DFT results

We ran r2SCAN on the (001) surface of Sr2FeReO6 (I4/m) (ending in Sr2O2 over FeReO4) and found that its work function is 2.09 eV.

When Si on B's site in MgSn(BO3)2 (R-3) is calculated with r2SCAN with HSE06 band edges, the zero-phonon line for hole capture in charge state 0 is 4.46 eV, the Franck–Condon shift for hole capture at charge 0 is 1.74 eV, the photoluminescence peak energy for radiative recombination of a valence-band hole with the defect in charge state 0 is 2.73 eV and the emission FWHM at 300 K for hole capture in charge state 0 is 0.86 eV.

We ran r2SCAN on the N–N complex (N_Te–N_Te) in zincblende ZnTe (remark: the host may rearrange around N_Te–N_Te(+2)) and found that its metastable double donor level (+/2+) above Ev is 1.14 eV.

We ran r2SCAN on the (11-1) surface of Cu2Ga2SeS3 (C2) (ending in CuGaSeS over GaS2 and, on the other side, ending in Cu over GaS2) and found that its mean surface energy γ is 0.51 J/m2 and its azimuthally averaged mean surface stress (tensile > 0) is 0.4 N/m.

When vacancy-mediated O self-diffusion in perovskite LaYO3 (ion charge: -2, path: the easiest) is calculated with r2SCAN on a learned potential's paths, the migration energy ΔEm is 0.45 eV.

When La substituting for Ca (La_Ca) in SrCa2Se3 (#164) is calculated with r2SCAN+rVV10 with HSE06 band edges, the number of singly occupied orbitals in the +1 charge state is 0.00 and the number of singly occupied orbitals in the 0 charge state is 1.

We ran r2SCAN on Li3SrMnN3(0001) (#148) (terminated by 3 Li over 3 N) and found that its local magnetic moment of the topmost Mn atoms is 1.69 Bohr magnetons.

When C substituting for As (C_As) in ordered ZnSn0.5Si0.5As2 (#82) is calculated with HSE06, the acceptor level (-/0) above Ev is 0.02 eV and the acceptor level (-/0) below Ec is 1.34 eV.

When N substituting for O (N_O) in titanite-type CaGe2O5 (#15) (site 8f at 0.19 0.44 0.93) is calculated with r2SCAN with HSE06 band edges, the number of singly occupied orbitals in the +3 charge state is 0.00, the number of singly occupied orbitals in the +2 charge state is 1, the number of singly occupied orbitals in the +1 charge state is 0.00, the number of singly occupied orbitals in the 0 charge state is 1 and the number of singly occupied orbitals in the -1 charge state is 0.00.

We ran r2SCAN with HSE06 band edges on the Mg self-interstitial (Mg_i) in ordered Mg0.8Cd0.2S (#119) (in the growth that favours it most) (remark: further charges may be stable) and found that its E_form at the VBM (q = +2) is -2.32 eV.

We ran r2SCAN with HSE06 band edges on K on Ba's site in Ba4AgAuO6 (Cmcm) (site 8e at 0.35 0 0) (remark: further charges may be stable) and found that its acceptor level (-/0) above Ev is 0.21 eV and its acceptor level (-/0) below Ec is 2.85 eV.

We ran r2SCAN on Ni and Sb on each other's sites in CeNi2Sb2 (P4/nmm) (charge: 0) and found that its formation energy of a pair of neighbouring anti-site defects is 2.94 eV.